| Formula | Method | Remark | log10 of the HPL rate constant k∞ in s⁻¹ at 200 °C | log10 of the HPL rate constant k∞ in s⁻¹ at 300 °C | log10 of the HPL rate constant k∞ in s⁻¹ at 400 °C |
|---|---|---|---|---|---|
| the gas-phase reaction GaCl2(OiPr) → GaHCl2 + Me2CO | transition-state theory on PBE0-D3(BJ) | not checked against measurements | 0.1 | 2.3 | 4.0 |
| gas-phase reaction MoO(OiPr)4 → MoO(OH)(OiPr)3 + propene | transition-state theory on ωB97M-V//PBE0-D3(BJ) | not checked against measurements | -10.1 | -5.9 | -2.9 |